Computed values

At the binary-encounter-Bethe (BEB) theory on G0W0 levels//ωB97X-D3(BJ) level, gaseous Hf(OMe)4(CO) (name: carbonyltetramethoxohafnium) (remark: not checked against measurements) shows a peak electron-impact total ionization cross section (TICS) of 27.3 Å² and an E(σ_max) for electron-impact ionization of 82 eV. At the binary-encounter-Bethe (BEB) theory on G0W0 levels//ωB97X-D3(BJ) level, gaseous InS (name: indium monosulfide) (remark: this method missed its lab check) shows a peak electron-impact total ionization cross section (TICS) of 9.26 Å². At the binary-encounter-Bethe (BEB) theory on Hartree-Fock orbitals with an ωB97M-V threshold level, gaseous Sr(allyl) (name: (allyl)strontium) (remark: this method missed its lab check) shows a peak electron-impact total ionization cross section (TICS) of 13.4 Å². According to binary-encounter-Bethe (BEB) theory on Hartree-Fock orbitals with an ωB97M-V threshold, gaseous AsOCl (name: chlorooxoarsenic) (remark: this method missed its lab check) has a peak electron-impact total ionization cross section (TICS) of 7.54 Å². At the binary-encounter-Bethe (BEB) theory on Hartree-Fock orbitals with an ωB97M-V threshold level, gaseous SiCl3(SH) (name: trichloro(sulfanyl)silane) (remark: this method missed its lab check) shows a peak electron-impact total ionization cross section (TICS) of 14.9 Å². At the binary-encounter-Bethe (BEB) theory on Hartree-Fock orbitals with an ωB97M-V threshold level, gaseous ZnMe(OH) (name: hydroxo(methyl)zinc) (remark: this method missed its lab check) shows a peak electron-impact total ionization cross section (TICS) of 7.49 Å². According to binary-encounter-Bethe (BEB) theory on G0W0 levels//ωB97X-D3(BJ), gaseous Si(OH)(OEt)3 (name: triethoxy(hydroxy)silane) (remark: this method missed its lab check) has a peak electron-impact total ionization cross section (TICS) of 27.3 Å². At the binary-encounter-Bethe (BEB) theory on G0W0 levels//ωB97X-D3(BJ) level, gaseous TaCl3(OEt) (name: trichloro(ethoxo)tantalum) (remark: not checked against measurements) shows a peak electron-impact total ionization cross section (TICS) of 22.4 Å² and an E(σ_max) for electron-impact ionization of 72 eV.